DFT results

Task: estimate the AMSET without the carriers' screening of phonons (r2SCAN's bands fitted to HSE06's, with spin-orbit coupling) result for SbAs [Pnma] (temperature: 300, bands: hse06, carriers: electrons, doping: 19).
Answer: mobility of electrons at 300 K by AMSET 901 cm²/(V s), mobility of electrons at 300 K by AMSET along the second-best axis 215 cm²/(V s), share of polar phonons in the pure crystal's scattering of electrons at 300 K 40 %, rate at which polar phonons scatter electrons in the pure crystal at 300 K 3.6 per ps, mobility with 10¹⁹ electrons per cm³ at 300 K by AMSET 335 cm²/(V s) and conductivity with 10¹⁹ electrons per cm³ at 300 K by AMSET 537 S/cm

Task: estimate the AMSET, without screening, in r2SCAN with spin-orbit coupling result for rhombohedral Co4Ge3Sb6Te3 [R-3] (temperature: 300, carriers: electrons, doping: 19).
Answer: mobility of electrons at 300 K by AMSET 89 cm²/(V s), Seebeck coefficient with 10¹⁹ electrons per cm³ at 300 K by AMSET -413 μV/K and peak power factor with electrons at 300 K by AMSET 57.4 μW/(cm K²)

As measured, BaSnO3 (Pm-3m) has an electron mobility of 150 cm²/(V s) (n-type).
Q: What does AMSET (r2SCAN's bands fitted to HSE06's, with spin-orbit coupling) give for cubic barium metastannate [Pm-3m]?
A: The mobility of electrons at 300 K by AMSET is 185 cm²/(V s), the peak power factor with electrons at 300 K by AMSET is 2.9 μW/(cm K²), the Seebeck coefficient with 10¹⁹ electrons per cm³ at 300 K by AMSET is -95 μV/K, the peak figure of merit with electrons at 300 K for an assumed lattice is 0.08, the mobility of electrons at 300 K by AMSET along the second-best axis is 185 cm²/(V s) and the rate at which polar phonons scatter electrons in the pure crystal at 300 K is 44.5 per ps.

Experiment gives TlInS2 (C2/c) an electron mobility of 68 cm²/(V s).
Q: What does AMSET without the carriers' screening of phonons (r2SCAN's bands fitted to HSE06's, with spin-orbit coupling) give for TlSe-type thallium indium sulfide [I4/mcm] (temperature: 300, bands: hse06, carriers: electrons, doping: 19)?
A: The mobility of electrons at 300 K by AMSET is 24 cm²/(V s), the mobility of electrons at 300 K by AMSET along the second-best axis is 17 cm²/(V s), the share of polar phonons in the pure crystal's scattering of electrons at 300 K is 99 %, the rate at which polar phonons scatter electrons in the pure crystal at 300 K is 180.7 per ps, the mobility with 10¹⁹ electrons per cm³ at 300 K by AMSET is 22 cm²/(V s) and the conductivity with 10¹⁹ electrons per cm³ at 300 K by AMSET is 35 S/cm.

Q: What does AMSET, without screening, in r2SCAN with spin-orbit coupling give for rhombohedral Sn3RhCo3Ge3Te6 [R-3] (temperature: 300, carriers: electrons, doping: 19)?
A: The mobility of electrons at 300 K by AMSET is 43 cm²/(V s), the Seebeck coefficient with 10¹⁹ electrons per cm³ at 300 K by AMSET is -464 μV/K and the peak power factor with electrons at 300 K by AMSET is 42.7 μW/(cm K²).

Q: What does AMSET without the carriers' screening of phonons (r2SCAN's bands fitted to HSE06's, with spin-orbit coupling) give for trigonal GeSbTe [P3m1] (temperature: 300, bands: hse06, carriers: electrons, doping: 19)?
A: The mobility of electrons at 300 K by AMSET is 1035 cm²/(V s), the mobility of electrons at 300 K by AMSET along the second-best axis is 826 cm²/(V s), the share of polar phonons in the pure crystal's scattering of electrons at 300 K is 69 %, the rate at which polar phonons scatter electrons in the pure crystal at 300 K is 7.7 per ps, the mobility with 10¹⁹ electrons per cm³ at 300 K by AMSET is 872 cm²/(V s) and the conductivity with 10¹⁹ electrons per cm³ at 300 K by AMSET is 1423 S/cm.

Q: What does AMSET without the carriers' screening of phonons (r2SCAN's bands fitted to HSE06's, with spin-orbit coupling) give for Ca3Cu2Zn2P4 [P-3m1] (temperature: 300, bands: hse06, carriers: electrons, doping: 19)?
A: The mobility of electrons at 300 K by AMSET is 63 cm²/(V s), the mobility of electrons at 300 K by AMSET along the second-best axis is 69 cm²/(V s), the share of polar phonons in the pure crystal's scattering of electrons at 300 K is 96 %, the rate at which polar phonons scatter electrons in the pure crystal at 300 K is 36.0 per ps, the mobility with 10¹⁹ electrons per cm³ at 300 K by AMSET is 42 cm²/(V s) and the conductivity with 10¹⁹ electrons per cm³ at 300 K by AMSET is 68 S/cm.

Q: What does AMSET without the carriers' screening of phonons (r2SCAN's bands fitted to HSE06's, with spin-orbit coupling) give for cubic AlIrFeTi [F-43m] (temperature: 300, bands: hse06, carriers: electrons, doping: 19)?
A: The mobility of electrons at 300 K by AMSET is 181 cm²/(V s), the mobility of electrons at 300 K by AMSET along the second-best axis is 181 cm²/(V s), the share of polar phonons in the pure crystal's scattering of electrons at 300 K is 92 %, the rate at which polar phonons scatter electrons in the pure crystal at 300 K is 10.7 per ps, the mobility with 10¹⁹ electrons per cm³ at 300 K by AMSET is 114 cm²/(V s) and the conductivity with 10¹⁹ electrons per cm³ at 300 K by AMSET is 183 S/cm.

Q: What does AMSET without the carriers' screening of phonons (r2SCAN's bands fitted to HSE06's, with spin-orbit coupling) give for Te7S2 [C2] (temperature: 300, bands: hse06, carriers: electrons, doping: 19)?
A: The mobility of electrons at 300 K by AMSET is 128 cm²/(V s), the mobility of electrons at 300 K by AMSET along the second-best axis is 120 cm²/(V s), the share of polar phonons in the pure crystal's scattering of electrons at 300 K is 78 %, the rate at which polar phonons scatter electrons in the pure crystal at 300 K is 24.5 per ps, the mobility with 10¹⁹ electrons per cm³ at 300 K by AMSET is 102 cm²/(V s) and the conductivity with 10¹⁹ electrons per cm³ at 300 K by AMSET is 163 S/cm.

Q: What does AMSET (r2SCAN's bands fitted to HSE06's, with spin-orbit coupling) give for rhombohedral SnGaInZnO6 [R3] (temperature: 300, bands: hse06, carriers: electrons, doping: 19)?
A: The mobility of electrons at 300 K by AMSET is 286 cm²/(V s), the mobility of electrons at 300 K by AMSET along the second-best axis is 288 cm²/(V s), the share of polar phonons in the pure crystal's scattering of electrons at 300 K is 95 %, the rate at which polar phonons scatter electrons in the pure crystal at 300 K is 25.0 per ps, the mobility with 10¹⁹ electrons per cm³ at 300 K by AMSET is 204 cm²/(V s) and the conductivity with 10¹⁹ electrons per cm³ at 300 K by AMSET is 326 S/cm.

Task: estimate the AMSET in r2SCAN with spin-orbit coupling result for delafossite AgAlO2 [R-3m] (temperature: 300, carriers: electrons, doping: 19).
Answer: mobility of electrons at 300 K by AMSET 67 cm²/(V s), Seebeck coefficient with 10¹⁹ electrons per cm³ at 300 K by AMSET -222 μV/K and peak power factor with electrons at 300 K by AMSET 4.8 μW/(cm K²)

Task: estimate the AMSET without the carriers' screening of phonons (r2SCAN's bands fitted to HSE06's, with spin-orbit coupling) result for tetragonal GaAuCd2Te4 [I-42m] (temperature: 300, bands: hse06, carriers: electrons, doping: 19).
Answer: mobility of electrons at 300 K by AMSET 1440 cm²/(V s), mobility of electrons at 300 K by AMSET along the second-best axis 1374 cm²/(V s), share of polar phonons in the pure crystal's scattering of electrons at 300 K 97 %, rate at which polar phonons scatter electrons in the pure crystal at 300 K 16.0 per ps, mobility with 10¹⁹ electrons per cm³ at 300 K by AMSET 615 cm²/(V s) and conductivity with 10¹⁹ electrons per cm³ at 300 K by AMSET 985 S/cm

Task: estimate the AMSET without the carriers' screening of phonons (r2SCAN's bands fitted to HSE06's, with spin-orbit coupling) result for cubic trilithium bismuthide (temperature: 300, bands: hse06, carriers: electrons, doping: 19).
Answer: mobility of electrons at 300 K by AMSET 105 cm²/(V s), mobility of electrons at 300 K by AMSET along the second-best axis 105 cm²/(V s), share of polar phonons in the pure crystal's scattering of electrons at 300 K 98 %, rate at which polar phonons scatter electrons in the pure crystal at 300 K 49.5 per ps, mobility with 10¹⁹ electrons per cm³ at 300 K by AMSET 80 cm²/(V s) and conductivity with 10¹⁹ electrons per cm³ at 300 K by AMSET 128 S/cm

Q: What does AMSET without the carriers' screening of phonons (r2SCAN's bands fitted to HSE06's, with spin-orbit coupling) give for hexagonal In4Se3S [P6_3mc]?
A: The mobility of electrons at 300 K by AMSET is 468 cm²/(V s), the peak power factor with electrons at 300 K by AMSET is 3.7 μW/(cm K²), the Seebeck coefficient with 10¹⁹ electrons per cm³ at 300 K by AMSET is -98 μV/K, the peak figure of merit with electrons at 300 K for an assumed lattice is 0.10, the mobility of electrons at 300 K by AMSET along the second-best axis is 422 cm²/(V s) and the rate at which polar phonons scatter electrons in the pure crystal at 300 K is 23.4 per ps.

Q: What does AMSET without the carriers' screening of phonons (r2SCAN's bands fitted to HSE06's, with spin-orbit coupling) give for orthorhombic Cd2AgTlTe4 [Pmn2_1] (temperature: 300, bands: hse06, carriers: electrons, doping: 19)?
A: The mobility of electrons at 300 K by AMSET is 1486 cm²/(V s), the mobility of electrons at 300 K by AMSET along the second-best axis is 1494 cm²/(V s), the share of polar phonons in the pure crystal's scattering of electrons at 300 K is 97 %, the rate at which polar phonons scatter electrons in the pure crystal at 300 K is 15.7 per ps, the mobility with 10¹⁹ electrons per cm³ at 300 K by AMSET is 508 cm²/(V s) and the conductivity with 10¹⁹ electrons per cm³ at 300 K by AMSET is 814 S/cm.

In experiments on Mg3Sb2 (P-3m1), the electron mobility is 20 cm²/(V s) (298 K).
Task: estimate the AMSET without the carriers' screening of phonons (r2SCAN's bands fitted to HSE06's, with spin-orbit coupling) result for Mg3Sb2 [P213] (temperature: 300, bands: hse06, carriers: electrons, doping: 19).
Answer: mobility of electrons at 300 K by AMSET 51 cm²/(V s), mobility of electrons at 300 K by AMSET along the second-best axis 51 cm²/(V s), share of polar phonons in the pure crystal's scattering of electrons at 300 K 92 %, rate at which polar phonons scatter electrons in the pure crystal at 300 K 54.1 per ps, mobility with 10¹⁹ electrons per cm³ at 300 K by AMSET 35 cm²/(V s) and conductivity with 10¹⁹ electrons per cm³ at 300 K by AMSET 56 S/cm